Calculated properties

[DFT (r2SCAN)] HfO2 (amorphous) between the (110) faces of two tungsten electrodes, O atom (bonded to 1 Hf at 2.04 Å and 3 W at 2.09 to 2.16 Å; 1.2 Å outside the electrode's outer plane) in a stack (remark: one small model of the interface; the stack has a lower, rebuilt form): Bader charge of O (ground state) = -1.33 e
[r²SCAN+rVV10] clean (0001) surface of ruthenium, tetrakis(dimethylamido)hafnium adsorbed on a full inhibitor layer of CF3COOH (bound by CF3COOH → C2O2F3* + ½ H2; 6.3 per nm²), simulation cell cross-section 1.57 nm² (remark: not checked against measurements; the adsorbed precursor is ionized, so this holds only at about one per cell): molecular adsorption energy (negative if bound) = -0.95 eV
[r²SCAN on HSE06 geometries] α-quartz SiO2 (P3221), vacancy of Si, charge -3, spin 1/2, about C1 symmetry, nucleus: O with 2 Si at 1.59 to 1.65 Å, 4.97 Å from the atom with the most spin (remark: HSE06, which gave the structure, may spread the hole too far): quadrupole coupling eQVzz/h of ¹⁷O = -5.25 MHz, net spin on the atom (in its Voronoi cell) = 0.015 electrons
[detailed balance with unit sticking on optB88-vdW//rev-vdW-DF2] CH2C(NH2)NH2 adsorbed on the Ni/Si-terminated NiSi(111) surface (remark: the same calculation in rev-vdW-DF2 missed its lab check on binding energies): log10 of the desorption rate constant in s⁻¹ (200 °C) = -4.2, log10 of the desorption rate constant in s⁻¹ (300 °C) = -0.3, log10 of the desorption rate constant in s⁻¹ (400 °C) = 2.5
[B2GP-PLYP-D3(BJ)//ωB97X-D3(BJ)] the gas-phase dissociative ionization e⁻ + Ir(iPr-amd)(CO) → Ir(iPr-amd)⁺ + CO + 2 e⁻, iPr-amd: N,N'-diisopropylacetamidinato (remark: not checked against measurements): thermochemical threshold energy at 0 K = 9.25 eV
[rev-vdW-DF2] splitting of adsorbed CH2NH2 into adsorbed CHNH2 and one hydrogen adatom on the silicon-terminated (10-11) plane of hexagonal MoSi2 (remark: not checked against measurements; the surface itself rearranges): reaction energy (each species adsorbed separately) = 0.13 eV
[one-shot HSE06 on r²SCAN+rVV10 orbitals and geometries] unsupported 3-cation-layer ZrO2 (111) slab cleaved from the centrosymmetric orthorhombic Pbcn phase, clean slab, indexed to a 5.0 × 5.6 × 5.2 Å bulk cell (remark: not checked against measurements): energy of the crystal that it was cut from relative to the bulk monoclinic (P21/c) phase = 108.6 meV per cation
[ωB97M-V//ωB97X-D3(BJ)] gas-phase dissociative electron attachment e⁻ + GeH2(iBu) → GeH(iBu)⁻ + H (remark: not checked against measurements): thermochemical threshold energy at 0 K = 1.51 eV
[harmonic transition-state theory on RPBE//rev-vdW-DF2] Ta(CH3O)3* → Ta(CH3O)2* + CH3O* on Al-terminated Al3Ta(110): log10 of the forward rate constant in s⁻¹ (200 °C) = 6.7, log10 of the forward rate constant in s⁻¹ (300 °C) = 7.9, log10 of the forward rate constant in s⁻¹ (400 °C) = 8.7, log10 of the backward rate constant in s⁻¹ (300 °C, per site at unit coverages) = 7.3
[LDA on r²SCAN+rVV10 geometries] Al in place of Zr paired with a vacancy of O at the 180° domain wall on (100) in polar orthorhombic (Pca21) ZrO2, with the tetragonal pattern kept and the polar layers in register, charge +1, defect at (0, 0, 0) and (0.25, -0.25, 0.25) of the non-polar parent's cell, 3-fold O site, one defect per 51 Å² of wall, wall moving with oxygen staying in its cation tetrahedron (remark: not checked against measurements; the defect partly reverses its neighbours; the wall slides freely from some places; the fixed cell favours places midway through a step; depends on the cell's width; only estimated from the clean wall's barrier; uncorrected for its images' field, which can attract the wall): highest overall climb for the wall to pass the defect (easier direction) = 0.429 eV, highest overall climb for the wall to pass the defect (harder direction) = 0.744 eV
[r²SCAN+rVV10//PBE0-D3(BJ)] gas-phase reaction Ni(CH2CHCH2)Cp → NiHCp + CH2CCH2 (remark: not checked against measurements): reaction enthalpy at 298 K = 296.6 kJ/mol
[PBEsol on rescaled r²SCAN geometries] RhAl (Pm-3m, no. 221), free-standing (111) slab, 0.77 nm thick,, 9 atomic planes thick, aluminum outermost on each side (remark: this method missed its lab check on elements' work functions): work function = 4.58 eV
[optB88-vdW//rev-vdW-DF2] H-loss step SiH2N(CH3)2* → SiHN(CH3)2* + H* on the ScSi(010) slab (Sc/Si-terminated, bulk cell edges c < a < b) (remark: the same calculation in rev-vdW-DF2 missed its lab check; the program warned about an electronic state): activation barrier from the adsorbed reactant = 0.34 eV
[CCSD(T)//ωB97X-D3(BJ)] gas-phase dissociative electron attachment e⁻ + toluene → C7H7 (SMILES Cc1[c]cccc1) + H⁻ (remark: not checked against measurements): thermochemical threshold energy at 0 K = 4.07 eV
[r²SCAN on r²SCAN+rVV10 geometries] Y substituting for Hf paired with an O vacancy at the 180° domain wall on (100) in polar orthorhombic (Pca2₁) Hf0.5Zr0.5O2, tetragonal pattern preserved, polar layers aligned, layered cation ordering along c, charge state +1, defect at (0, 0, 0) and (0.25, -0.25, -0.25) in the nonpolar parent cell, 3-fold coordinated O site, one defect per 51 Å² of wall area (remark: not checked against measurements; the wall slides freely from some places; the fixed cell favours places midway through a step; the wall is held partway through a step, so it depends on the defects' spacing; uncorrected for its images' field, which can attract the wall): binding energy to the wall (positive if they attract) = 0.564 eV
[transition-state theory on HSE06-D3(BJ)//r²SCAN+rVV10] NH2/NH-terminated amorphous Si3N4 (4.3 NH2/nm², 4.3 NH/nm²), bis(ethylbenzene)molybdenum adsorbed on a full inhibitor layer of acetic acid (bound by AcOH + NH2* → C2H3O2* + NH3; 4.3 per nm²), less one molecule per cell,, A = 1.16 nm², P = 10 Pa (remark: not checked against measurements; one patch of a glass that a learned potential made; the slab has a lower form; with estimated vibrations): log10 of the equilibrium fractional coverage by the intact molecule, ignoring reactions (250 °C) = -4.8